DFT results

The reaction O-Co(iPr-amd)* + H2S → O-Co(SH)* + HiPr-amd (co-reactant's ligand exchange; following O-H* + Co(iPr-amd)2 → O-Co(iPr-amd)* + HiPr-amd; the grafted Co is bonded to one O and one OH of the surface; iPr-amd = N,N'-diisopropylacetamidinato) on hydroxylated (101) surface of α-cristobalite SiO2, 4.9 OH nm⁻², all single silanols (cell cross-section 1.63 nm² parallel to the surface) was studied in ωB97M-V//r²SCAN+rVV10 (remark: not checked against measurements; the reference surface isn't in its lowest form; the reference surface relaxed to a lower form), where its reactant adsorption energy (negative if bound) equals -0.44 eV, its energy change on going from the separated reactants to the separated products equals 0.42 eV, its reaction energy for the lowest-energy site found, between separated reactants and separated products equals 0.40 eV, its reaction energy excluding product desorption (separated reactants to adsorbed products) equals -0.90 eV and its E_des of the gaseous product equals 1.32 eV.